We ran r²SCAN+rVV10 on single Al atom on unsupported 1H-phase MoS$_2$ monolayer with one substitutional O at an upper-face S site (where it lands from below) and found that its net Bader charge of Al is 1.02 e and its d$_{min}$(Al–S) is 2.56 Å.